Compound	Space group	Case	Functional	Remark	Result
amorphous indium gallium zinc oxide with an atomic ratio of In:Ga:Zn = 3:1:1	-	Ga atom (neighbours O at 1.88, 1.92, 1.96 and 1.97 Å; H at 1.86 Å; nearest metal In at 3.01 Å; 1.86 Å from the defect) at an O vacancy holding one H (charge +1; as H on metal; the missing O was bonded to 3 In and 1 Ga; nearest metals Ga at 2.0 Å, In at 2.3 Å, In at 2.4 Å, In at 2.5 Å and In at 2.9 Å)	LAK ΔSCF on r2SCAN geometries	not checked against measurements; a learned potential made the glass; without the cell's charged background, about 0.2 eV higher per unit of positive charge	Ga 2p core-level shift (CLS) from the mean Ga binding energy in the pristine film 0.34 eV
amorphous indium gallium zinc oxide with an atomic ratio of In:Ga:Zn = 1:3:2	-	O atom (bonded to 1 In, 1 Ga and 1 Zn; 2.51 Å from the defect) at an O vacancy holding two H (charge 0; as two H on metals; the missing O was bonded to 2 In and 1 Ga; nearest metals In at 1.8 Å, Ga at 1.8 Å, In at 2.3 Å, Ga at 3.1 Å and Ga at 3.2 Å)	HSE06 on r2SCAN geometries	such values missed their lab check; a learned potential made the glass	electric quadrupole coupling constant C_Q of the O-17 nucleus 4.89 MHz
cod adsorbed on Al-terminated θ-CuAl2(001)	-	cod: 1,5-cyclooctadiene	r2SCAN+rVV10//rev-vdW-DF2	the same calculation in rev-vdW-DF2 missed its lab check	energy of adsorption (negative = exothermic) -1.48 eV; reaction energy of formation from gaseous CH₄ and gaseous H₂ 7.73 eV
IGZO	P2/m	complex of a Si substitutional on Ga and an In vacancy, Ga and Zn ordered in rows, charge -1, spin 1/2, on the In site with 6 O at a mean 2.19 Å, about C1 symmetry, nucleus: Zn with 5 O at 1.96 to 2.18 Å, 2.02 Å from the atom with the most spin	r2SCAN on HSE06 geometries	the isotropic part lacks core polarization	isotropic hyperfine coupling constant of ⁶⁷Zn -28.3 MHz; ⁶⁷Zn dipolar hyperfine coupling T (A∥ = a_iso + 2T) 3.78 MHz
Zn and Zr co-doped wurtzite GaN (16.7% and 16.7% of cation sites, respectively)	-	(0001) film at 0% biaxial strain, one quasi-random Ga32Zn8Zr8N48 cell	HSE06 on r2SCAN+rVV10 geometries	this method missed its lab check	calculated Eg (counting any defect levels) 2.59 eV
Ga₂O₃ with an amorphous structure	-	Ga atom (bonded to 4 O; to 5 O without the defect; 2.38 Å from the defect) at an O vacancy holding two H (charge +2; as one H on metal and a hydroxyl; the missing O was bonded to 3 Ga; nearest metals Ga at 1.8 Å, Ga at 1.9 Å, Ga at 2.4 Å, Ga at 3.1 Å and Ga at 3.5 Å)	HSE06 on r2SCAN geometries	such values missed their lab check; a learned potential made the glass	⁷¹Ga quadrupole coupling C_Q (eQV_zz/h) 55.0 MHz
amorphous SiO₂ with a surface OH concentration of 4.1 per nm²	-	reaction O-H* + O-AlEt2* → (O)2AlEt* + C2H6 (later ligand exchange; following O-H* + AlEt3 → O-AlEt2* + C2H6; the grafted Al is bonded to one O and one OH of the surface), 1.45 nm² cell	transition-state theory on RPBE//r2SCAN+rVV10	r2SCAN+rVV10 missed its lab check on barriers; a higher saddle may lie on the way; one patch of a glass that a learned potential made	lg(k/s⁻¹) at 100 °C 4.5; lg(k/s⁻¹) at 200 °C 6.1; lg(k/s⁻¹) at 300 °C 7.2; lg(k/s⁻¹) at 400 °C 7.9
gas-phase dipolar dissociation e⁻ + MnBr(CO)₂ → MnBr(CO)⁻ + CO⁺ + e⁻	-	-	CCSD(T)//ωB97X-D3(BJ)	not checked against measurements	Eth (thermochemical, 0 K) 13.34 eV
Cu native-oxide surrogate, Cu₂O(100) with 5.6 bridging OH per square nanometer	-	reaction HfCl4 → HfCl3* + Cl* at a full inhibitor layer of butanethiol (bound by BuSH + OH* → C4H9S* + H2O; 5.6 per nm²), 1.43 nm² cell, gas at 10 Pa	transition-state theory on rev-vdW-DF2//r2SCAN+rVV10	not checked against measurements; from a constrained structure, not a true saddle; the final products' energy is unknown; with estimated vibrations	log10 of the net rate per site in s⁻¹ at 150 °C, ignoring competing reactions -46.0; log10 of the net rate per site in s⁻¹ at 250 °C, ignoring competing reactions -37.2; log10 of the net rate per site in s⁻¹ at 350 °C, ignoring competing reactions -31.3
the gas-phase reaction Si(CH3)2(N(CH3)2)2 + Si(OH)(OSiH3)3 → Si(OH)(CH3)2(N(CH3)2) + Si(OSiH3)3(N(CH3)2)	-	second reactant: a molecular model of a lone silanol; surface modeled: silica	ωB97X-D3(BJ)	-	ΔrS(298 K, 1 bar) 0.1 J/(mol K); zero-point energy correction to the reaction enthalpy 1.2 kJ/mol
an O vacancy near the interface of amorphous HfO2 on amorphous InGa3Zn2O8	-	2.0 Å into the amorphous HfO2 from interface 1, total charge +1, reaction: H in the O vacancy → the vacancy + H on a nearby anion	HSE06 + transition-state theory with a kT/h prefactor	one path at one site in one model; may include a change elsewhere in the stack; not checked against measurements	common logarithm of the forward rate coefficient in s⁻¹, with zero-point correction, at 125 °C -6.1; common logarithm of the forward rate coefficient in s⁻¹, with zero-point correction, at 400 °C 1.9
OH-terminated amorphous HfO₂ (6.7 OH nm⁻²)	-	tetrakis(dimethylamido)zirconium adsorbed, 1.19 nm² cell	transition-state theory on r2SCAN+rVV10	not checked against measurements; one patch of a glass that a learned potential made	activation energy for molecular desorption from the Arrhenius equation at 250 °C 0.94 eV; log10 of the attempt frequency for molecular desorption in s⁻¹ at 250 °C 19.8; log10 of the rate constant for non-dissociative desorption in s⁻¹ at 150 °C 8.6; log10 of the rate constant for non-dissociative desorption in s⁻¹ at 250 °C 10.7; log10 of the rate constant for non-dissociative desorption in s⁻¹ at 350 °C 12.2